Compound	Symmetry	System	Functional	Remark	Largest shift of a host atom [Å]
trigonal Ga3 In1 Se2 Te2	P3m1	point defect Ga<sub>i</sub>[0], periodic cell with 32 atoms	PBE+D3(BJ)	-	0.251
tetragonal Ge1 O4 Zn2	I-42d	point defect Li<sub>i</sub>[0], periodic cell with 28 atoms	DFT (PBEsol)	-	0.247
orthorhombic Cr1 Na2 O4	Cmcm	point defect Li<sub>i</sub>[0], periodic cell with 28 atoms	r2SCAN meta-GGA	doubtful	0.663
trigonal Te	P3<sub>1</sub>21	point defect O<sub>i</sub>[0], periodic cell with 27 atoms	DFT (PBEsol)	-	0.415
hexagonal B1 P1	P-6m2	point defect B<sub>i</sub>[0], periodic cell with 36 atoms	rev-vdW-DF2	-	0.834
In1 P1	-	point defect Li<sub>i</sub>[0], periodic cell with 32 atoms	DFT (PBEsol)	-	0.071
TaSiC2	P63mc	neutral Si interstitial, 32-atom cell	DFT (PBEsol)	-	0.235
monoclinic ordered Hf<sub>0.6</sub>Zr<sub>0.4</sub>N	C2/m	point defect N<sub>i</sub>[0], periodic cell with 30 atoms	r2SCAN meta-GGA	-	0.326